First-principles data

- aqueous [WO2(C2H3O2)(OH)(H2O)2], octahedral, singlet, ligand bound by 1 carboxyl O; ligand, in any protonation state: acetate: B3LYP-D4/C-PCM with 12 explicit outer waters W–O(ligand carboxyl) bond distance (mean) 2.054 Å, mean W=O distance 1.750 Å, mean tungsten–oxygen distance for coordinated OH⁻ 1.884 Å, average tungsten–water bond length 2.228 Å, number of hydrogen bonds donated to outer-sphere water molecules 4, number of hydrogen bonds accepted from outer-sphere water molecules 5